DFT results

r2SCAN+rVV10 predicts that antipolar orthorhombic (Pbca) Hf0.5Zr0.5O2 with Sr on 3.12% of the cation sites and compensating vacancies on 1.56% of the O sites (clamped to the polar phase's (001) plane at -3% biaxial strain, in its own lowest orientation, one quasi-random Zr16Hf15SrO63 cell) (remark: not checked against measurements) has a relative energy with respect to the ferroelectric Pca2_1 film of -88.7 meV per formula unit.
LDA gives HfO<sub>2</sub> with the monoclinic P21/c structure, Y acceptors on 6.25% of the cation sublattice, O-site vacancies (1.56%) providing charge compensation (clamped to the polar phase's (001) plane at -3% biaxial strain, in its own lowest orientation, one quasi-random Hf30Y2O63 cell) (remark: not checked against measurements) a relative energy with respect to the ferroelectric Pca2_1 film of -24.9 meV per formula unit.
HSE06 on r2SCAN+rVV10 geometries predicts that the non-polar Pbcn phase of Hf<sub>0.5</sub>Zr<sub>0.5</sub>O<sub>2</sub> (clamped to the polar phase's (011) plane at +3% biaxial strain, in its own lowest orientation, one quasi-random Hf16Zr16O64 cell) (remark: not checked against measurements) has a relative energy with respect to the ferroelectric Pca2_1 film of 3.7 meV per formula unit.
HSE06 on r2SCAN+rVV10 geometries predicts that HfO<sub>2</sub> with the monoclinic P21/c structure, Sc acceptors on 6.25% of the cation sublattice, O-site vacancies (1.56%) providing charge compensation (clamped to the polar phase's (111) plane at -3% biaxial strain, in its own lowest orientation, one quasi-random Hf30Sc2O63 cell) (remark: not checked against measurements; the monoclinic phase is strongly distorted) has a relative energy with respect to the ferroelectric Pca2_1 film of -47.7 meV per formula unit.
r²SCAN gives La/Nb co-substituted Pca2₁ HfO<sub>2</sub> (La on 6.25% of cation sites, Nb on 6.25% of cation sites) (clamped to the polar phase's (001) plane at 0% biaxial strain, in its own lowest orientation, one quasi-random Hf28La2Nb2O64 cell) (remark: not checked against measurements) a relative energy with respect to the ferroelectric Pca2_1 film of 0.0 meV per formula unit.
r2SCAN+rVV10 predicts that Pca2₁ ZrO<sub>2</sub> with 6.25% La on cation sites, compensated by vacancies on 1.56% of O sites (clamped to the polar phase's (111) plane at +1% biaxial strain, in its own lowest orientation, one quasi-random Zr30La2O63 cell) (remark: not checked against measurements) has a relative energy with respect to the ferroelectric Pca2_1 film of 0.0 meV per formula unit.
LDA gives Be:ZrO<sub>2</sub> in the antipolar Pbca phase, 3.12 cation% Be, with compensating V_O on 1.56% of O sites (clamped to the polar phase's (001) plane at 0% biaxial strain, in its own lowest orientation, one quasi-random Zr31BeO63 cell) (remark: not checked against measurements) a relative energy with respect to the ferroelectric Pca2_1 film of -13.2 meV per formula unit.
r²SCAN gives the P21/c monoclinic phase of HfO<sub>2</sub> with Y dopants on 6.25% of cation sites and Ta co-dopants on 6.25% (clamped to the polar phase's (001) plane at -2% biaxial strain, in its own lowest orientation, one quasi-random Hf28Y2Ta2O64 cell) (remark: not checked against measurements) a relative energy with respect to the ferroelectric Pca2_1 film of -44.3 meV per formula unit.